{"formula": "Zr6SiGe5", "sg": "C2", "xc": "TPSS", "remark": "doubtful: it includes the strain energy of another functional's geometry", "energy of mixing from ZrSi and ZrGe in the Cmcm structure [meV/atom]": 4.959}
{"formula": "Zr3Si2Ge", "sg": "C2/c", "xc": "TPSS", "remark": "doubtful: it includes the strain energy of another functional's geometry", "energy of mixing from ZrSi and ZrGe in the Cmcm structure [meV/atom]": 9.555}